We ran LAK with a full core hole on r2SCAN geometries on an O atom (neighbours In at 2.09 Å (which has 5 O), In at 2.12 Å (5 O), In at 2.15 Å (4 O); 2.46 Å from the defect) at an O vacancy (charge 0; the missing O was bonded to 3 In; nearest metals In at 1.7 Å, In at 1.9 Å, In at 2.0 Å, Zn at 3.1 Å and Zn at 3.4 Å) in amorphous InGaZnO4 with a low mass density of 4.75 g cm⁻³ (1 eV broadening, energies calibrated against the measured ZnO peak) (remark: not checked against measurements; a learned potential made the glass) and found that its peak cross-section of the O K-edge absorption (1st of 4 peaks) is 0.84 Mb, its peak cross-section of the O K-edge absorption (2nd of 4 peaks) is 0.68 Mb, its peak cross-section of the O K-edge absorption (3rd of 4 peaks) is 0.59 Mb and its peak cross-section of the O K-edge absorption (4th of 4 peaks) is 0.56 Mb.